Simulation summary

r2SCAN run on La4Ru2In5 (space group P2/m, monoclinic) finished: (ρλ)_max (worst transport axis) = 28.0 ×10⁻¹⁶ Ω m²
r2SCAN run on CoPd12Au3 (space group P4/mmm, tetragonal) finished: average volume per atom = 15.2 Å³ per atom